Calculated properties

| Compound | System | Theory | Remark | Result |
|---|---|---|---|---|
| hydroxylated α-Al2O3(0001), with 15.3 bridging OH per nm² | Sn atom (bonded to 2 Cl, and to O of the surface) of intact adsorbed SnCl2, coverage 0.73 per nm² | r²SCAN ΔSCF on r²SCAN+rVV10 geometries | not checked against measurements | Sn 3d5/2 binding energy shift relative to Sn bonded to 2 Cl in gas-phase SnCl₂ -3.34 eV; initial-state Sn 3d5/2 chemical shift referenced to Sn bonded to 2 Cl atoms in the free SnCl₂ molecule -2.19 eV; final-state term of ΔBE(Sn 3d5/2) vs. gas-phase SnCl₂ (reference Sn bonded to 2 Cl) -1.15 eV |
| Ir(111) with one fcc-bound O atom per four top-layer Ir atoms (2×2 periodicity) | Sn atom (in ClSn; bonded to Cl, and to 3 Ir of the surface) of reacted SnCl4 (split into ClSn (on Ir) and 3 × Cl (on Ir)), at a coverage of 0.98/nm² | r²SCAN ΔSCF on r²SCAN+rVV10 geometries | not checked against measurements; other products may be lower | EB(Sn 3d5/2) + Φ(adsorbate-free surface) − EB(Sn 3d5/2 of Sn bonded to 4 Cl in gas-phase SnCl₄) -3.63 eV; initial-state Sn 3d5/2 binding energy shift (vs. Sn bound to 4 Cl in gaseous SnCl₄, work function of the adsorbate-free surface added) -0.45 eV; final-state (FS) term of the Sn 3d5/2 CLS (ref. Sn bound to 4 Cl in SnCl₄ gas, adsorbate-free surface WF added) -3.18 eV |
| clean Cu(111) surface | Sn atom (bonded to 4 F) of intact adsorbed SnF4, at a coverage of 1.14/nm² | PBEsol ΔSCF on r²SCAN+rVV10 geometries | not checked against measurements; partly dissociated, with a bond stretched by over 18% | EB(Sn 3d5/2) + Φ(adsorbate-free surface) − EB(Sn 3d5/2 of Sn bonded to 4 F in gas-phase SnF₄) -4.49 eV |